InGaZnO4 (amorphous, quench rate = 270 K/ps), Zn atom (bonded to 4 O; 3.15 Å from the defect) at an O vacancy (charge +2; the missing O was bonded to 2 In and 2 Zn; nearest metals In at 2.4 Å, Zn at 2.4 Å, In at 2.4 Å, Zn at 2.5 Å and Zn at 3.2 Å) | r²SCAN (remark: such values missed their lab check; a learned potential made the glass) | nuclear quadrupole coupling constant C_Q of ⁶⁷Zn 13.7 MHz | EFG asymmetry parameter η 0.50